MnCo2Ge in Fm-3m, Sb substituting for Ge, 1 in 8
functional: vdW-DF2
density of states within about 0.4 eV of the Fermi level: 0.417 states/eV per atom
spin polarisation near the Fermi level: 48.79 %
net spin moment of the cell: 41 μB
largest spin moment on one atom: 3.044 μB

PdNi2InSb in P3m1, (11-20) surface, 6.3 Å film
functional: GGA-PBEsol
density of states within about 0.2 eV of the Fermi level: 0.688 states/eV per atom

monoclinic ordered ZrS<sub>1.75</sub>Se<sub>0.25</sub> in Cm
functional: r2SCAN+D3(BJ)
hole mass (harmonic mean over directions): 0.770 m_e

tetragonal NiPtTiZn in I-4m2
functional: r²SCAN
remark: doubtful: the average over energy may be far from the value at the Fermi level itself, and can even change the other way
density of states within about 0.4 eV of the Fermi level: 0.577 states/eV per atom

trigonal Co<sub>8</sub>Ni<sub>4</sub>PdPt<sub>3</sub> in P3m1
functional: HSE
computed band gap: 0.0 eV

Hf4Sb2AsP in P-3m1
functional: GGA-PBEsol
remark: without LO-TO splitting
top optical phonon: 379 cm-1

rhombohedral AgCo<sub>3</sub>Pd<sub>2</sub>Sb<sub>6</sub> in R-3
functional: PET-OMat-S (machine-learned potential)
transverse speed of sound in a polycrystal: 2.067 km/s
elastic Debye temperature: 257.0 K

triclinic Bi<sub>2</sub>PSbSn<sub>2</sub>Zn<sub>2</sub> in P1
functional: r²SCAN
remark: doubtful: it includes the strain energy of another functional's geometry
energy of formation: -0.1 eV/atom